Computed values

crystal & symmetry & system & method & remark & result \\
\hline
lone Pb atom on a substrate-free pristine 1T-ZrS$_{2}$ single layer & - & - & r2SCAN+rVV10 & not checked against measurements; may not be converged; assumes that the spin changes freely & activation energy for penetration of the sheet from the site where it lands 4.59 eV \\
Ti-doped Σ3 (111)[1$\bar{1}$0] symmetric tilt grain boundary of fcc Cu & - & solute concentration at the boundary of 1 atom/0.66 nm² & r²SCAN & not checked against measurements & surface segregation energy from a substitutional site in bulk Cu, solute at its most stable site on either fracture surface (negative if bound) -0.03 eV \\
β-Si3N4(0001) with 6.0 OH and 6.0 NH per nm² & - & reaction OH* + EtOH → OEt* + H2O (EtOH = ethanol), 1.50 nm² cell & optB88-vdW//r2SCAN+rVV10 & r2SCAN+rVV10 missed its lab check on barriers; the slab has a lower form & activation barrier relative to the adsorbed state 2.17 eV; TS energy relative to separated reactants 1.34 eV \\
reaction Ir(cyclo[CCH2CH2CHCHCH2CH2CH])(Cp)* → Ir(Cp)* + cyclo[CCH2CH2CHCHCH2CH2CH]* on Ir(211) & - & - & r2SCAN+rVV10//rev-vdW-DF2 & this method puts whole depositions too far uphill & ΔE of reaction with adsorbates at infinite separation -0.90 eV \\
Zr$_{2}$Ir intermetallic & I4/mcm & relaxed using the r2SCAN functional & PBEsol + Boltzmann transport with a constant mean free path & the same calculation in r2SCAN missed its lab check; the lattice has imaginary phonons at 295 K in one or more functionals; the mean Hall coefficient's sign depends on the scattering that is assumed & 295 K ordinary Hall coeff. (low field, B along a, − for electrons, + for holes) -0.415 ×10⁻¹⁰ m³/C; weak-field ordinary Hall constant at 295 K for a c-axis field (positive if hole-like) -2.00 ×10⁻¹⁰ m³/C; directionally averaged low-field Hall coefficient R$_{0}$ at T = 295 K -0.945 ×10⁻¹⁰ m³/C \\
gas-phase reaction In(SiH3)Cl2 → InCl2 + SiH3 & - & - & a collision-limit estimate on CCSD(T)//PBE0-D3(BJ) & not checked against measurements & common logarithm of an upper bound on the high-pressure-limit rate constant in s⁻¹ at 200 °C -9.9; common logarithm of an upper bound on the high-pressure-limit rate constant in s⁻¹ at 300 °C -5.0; common logarithm of an upper bound on the high-pressure-limit rate constant in s⁻¹ at 400 °C -1.5 \\
θ-Al$_{2}$O$_{3}$ & C2/m & H$_{\mathrm{i}}$-H$_{\mathrm{i}}$ associate, charge 0, Cs symmetry, atom: the other of the defect's two H, with 1 H and 2 Al as neighbours & r²SCAN & - & maximum eigenvalue of the atom's 3×3 on-site Hessian block (all other atoms frozen) 37.7 eV/Å²; on-site IFC (intermediate axis, other atoms fixed) 4.11 eV/Å²; minimum principal value of the onsite force-constant tensor Φ$_{ii}$ (all other atoms clamped) 3.25 eV/Å²; harmonic zero-point energy difference (H minus D) 81 meV \\
Si(110), with one H on each top Si atom & - & etch step (*Si)(*SiH)2SiF + HF(g) + HF(g) → (*Si)(*SiH)SiF2 + *SiH2 + HF(g) (HF breaking the Si-Si chain bond, with a second HF as the proton's relay), 1.25 nm² cell & r2SCAN+rVV10 & not checked against measurements & co-adsorption energy of the two reactant molecules (negative if bound) -0.74 eV; reaction energy ΔE$_{r}$ (free reactants → free products) -0.42 eV; energy of the adsorbed products relative to the separated reactants -0.69 eV; energy required to desorb the volatile reaction product 0.27 eV \\
anatase TiO$_{2}$ (100) (bulk I41/amd, free-standing slab, 8 cation layers) & - & 2×1 lateral supercell (A = 72 Å²), top and bottom surfaces each carrying 2 H$_{2}$O & one-shot HSE06 on r2SCAN+rVV10 orbitals and geometries & not checked against measurements; sensitive to the arrangement of H; one-shot gaps come out too wide in this compound; the k-mesh can miss a band edge & electron affinity measured from the bulk E$_{C}$ to the mean of the two surface vacuum levels 3.69 eV \\
SiCl$_{3}$N(CH$_{3}$)$_{2}$ adspecies on the Si termination of Mo$_{3}$Si(110) & - & - & detailed balance with unit sticking on optB88-vdW//rev-vdW-DF2 & the same calculation in rev-vdW-DF2 missed its lab check on binding energies; an adsorbed state has a lower form, perhaps behind a barrier & log10 of the desorption rate constant in s⁻¹ at 200 °C 8.7; log10 of the desorption rate constant in s⁻¹ at 300 °C 10.2; log10 of the desorption rate constant in s⁻¹ at 400 °C 11.2 \\
dehydrated amorphous SiO$_{2}$ with 1.4 free OH groups per nm² and strained, exposed Si atoms & - & reaction AsH3 → AsH2* + H* (with the H going to the surface's O, opening one of the surface's Si-O bonds), at a gas pressure of 10 Pa, in a 1.45 nm² simulation cell & transition-state theory on r2SCAN+rVV10 & this method missed its lab check on sticking probabilities; one patch of a glass that a learned potential made; the slab has a lower form & Arrhenius parameter E$_{a}$ for the rate constant from the adsorbed state at 250 °C 1.02 eV; log10 of the prefactor of the reaction from the adsorbed state in s⁻¹ at 250 °C 12.4; decadic logarithm of the rate coefficient in s⁻¹ for reaction out of the adsorbed state at 250 °C 2.5; log10(k$_{rev}$/s⁻¹) at 250 °C -5.0; log10 γ (γ = reaction probability per collision) at 250 °C -9.9 \\
the gas-phase ion-pair formation e⁻ + ZnMe(GeH3) → Zn(GeH3)⁺ + CH3⁻ + e⁻ & - & - & CCSD(T)//ωB97X-D3(BJ) & not checked against measurements & thermodynamic threshold energy at 0 K 9.87 eV \\
CO$_{2}$ on the hydroxylated ($\bar{1}$11) facet of monoclinic-phase ZrO$_{2}$ bearing 4.5 bridging OH nm⁻² & - & adsorbed as the whole molecule, 0.75 per square nanometre & RPBE-D3//r2SCAN+rVV10 & not checked against measurements; a bond of the surface opens & adsorption energy (negative if bound) -0.39 eV \\
Mo(N(CH3)2)3 adsorbed on Mo(321) & - & - & optB88-vdW//rev-vdW-DF2 & the same calculation in rev-vdW-DF2 missed its lab check & ΔE$_{f}$ [Mo(s), CH$_{4}$(g), NH$_{3}$(g), H$_{2}$(g) reference] 2.42 eV \\
scission of a ring bond in cyclo[C(CHC)CHCHCHCH]*, yielding CHCHCHCHCCHC*, on Ru(10$\bar{1}$1) & - & - & rev-vdW-DF2 & not checked against measurements & ΔE of reaction with adsorbates at infinite separation 0.11 eV \\
Cl on Sb's site in free-standing monolayer antimonene (buckled honeycomb) & - & - & r2SCAN+rVV10 & the same atoms are lower as another defect; such values missed their lab check & ε(0/1-) − E$_{v}$ 1.35 eV; E$_{c}$ − ε(0/1-) 0.15 eV; CTL (0/-1) w.r.t. vacuum -3.72 eV \\
Cl on S's site in free-standing monolayer SnS (puckered) & - & - & dielectric-dependent range-separated hybrid r2SCAN & the defect holds the carrier little better than the perfect sheet does; an unsure charge correction; such values missed their lab check & ε(1-/2-) − E$_{v}$ 3.03 eV; E$_{c}$ − ε(1-/2-) 0.05 eV; CTL (-1/-2) w.r.t. vacuum -2.64 eV \\
3C-SiC & F-43m & As on C's site & DD-RSH-CAM & - & shortest As–Si separation, defect charge +1 2.20 Å; off-centre displacement of the As atom at charge +1 0.00 Å \\
wurtzite Al$_{0.75}$Sc$_{0.25}$N alloyed with Ca and Hf at 8.33% and 8.33% of the cation sites, respectively & - & unstressed, disorder represented by a single Al$_{28}$Sc$_{12}$Hf$_{4}$Ca$_{4}$N$_{48}$ quasirandom cell & r2SCAN+rVV10 & - & effective coordination number (ECN) of Al 3.9; mean bond length at Al sites 1.910 Å; effective coordination number (ECN) of Hf 4.0; mean bond length at Hf sites 2.050 Å; effective coordination number (ECN) of Sc 4.0; mean bond length at Sc sites 2.094 Å \\
reactant complex of the gas-phase silylation Cu(iPr-amd) + Si2H6 → Cu(SiH3) + SiH3N(C(CH3)(NCH(CH3)2))(CH(CH3)2) & - & singlet; iPr-amd: N,N'-diisopropylacetamidinate & ωB97X-D3(BJ) & - & S − S(separated reactants) at 298 K and 1 bar -170.5 J/(mol K); d(Cu–Si) of the additional bond between the reactants 2.27 Å; Mayer bond order of the extra copper–silicon bond connecting the two reactant fragments 0.65; sum of Hirshfeld atomic charges Σq over the fragment from reactant 1 0.11 e \\
the aqueous cleavage of the Si-Si bond of SiH2-SiH2 in the ring SiH2(SiH2)5 (a cluster model of amorphous silicon) by water & - & 3 further explicit waters, in pure water, associative path & r2SCAN-D4/SMD//B3LYP-D4 & this method missed its lab check & reactant-complex free energy at 25 °C, referenced to the free reactants 21.8 kJ mol⁻¹; ΔG of the first intermediate (adduct) vs. separated reactants at 25 °C 103.0 kJ mol⁻¹; ΔG‡ of TS2 (Si–Si scission, 25 °C) measured from the separated reactants 120.4 kJ mol⁻¹; G(INT2) − G(separated reactants) at 25 °C (bond broken, new group on the center) 103.4 kJ mol⁻¹; Gibbs energy ΔG of the post-reactive complex relative to the reactants at infinite separation (25 °C) -33.3 kJ mol⁻¹ \\
isolated neutral Mg–Ca diatomic system & - & lowest-energy state found, separate α and β spatial orbitals & scalar-relativistic Hartree-Fock & unlike r2SCAN's & difference between the numbers of majority- and minority-spin electrons at 2 Å 0.00; difference between the numbers of majority- and minority-spin electrons at 2.4 Å 0.00; difference between the numbers of majority- and minority-spin electrons at 2.6 Å 0.00; difference between the numbers of majority- and minority-spin electrons at 2.8 Å 0.00 \\
a-In-Zn-O (cation ratio In:Zn = 1:3) & - & Zn atom (bonded to 4 O; 3.96 Å from the defect) at interstitial H (charge -1; as a hydroxyl; nearest metals Zn at 2.2 Å, Zn at 2.3 Å, In at 2.5 Å, In at 2.6 Å and In at 2.6 Å) & HSE06 on r2SCAN geometries & such values missed their lab check; a learned potential made the glass; it may ionize in a larger cell; metals trap two of the electrons, and in HSE06 such forms are almost never as stable as charge +1; includes a lasting rearrangement of the glass & C_Q(⁶⁷Zn) 18.3 MHz \\
aqueous conversion of [SnCl2(OH)]⁻ (trigonal pyramidal, singlet) to [SnCl2(OH)(H2O)]⁻ (seesaw, singlet) & - & any H2O consumed or released counted as liquid water & ωB97M-V/SMD//B3LYP-D4 with no outer waters & not checked against measurements & standard Gibbs energy difference (products − reactants) at 25 °C 33.4 kJ mol⁻¹ \\